First-principles data

Calculations on C6H6 adlayer on the Ru(10-11) surface (slab cell with a surface area of 0.93 nm²) with rev-vdW-DF2 (remark: not checked against measurements) yield an E_ads per adsorbate at 1.1 nm⁻² (average, negative = bound) of -2.67 eV, an E_ads per adsorbate at 2.2 nm⁻² (average, negative = bound) of -2.32 eV and an E_ads per adsorbate at 3.2 nm⁻² (average, negative = bound) of -1.87 eV.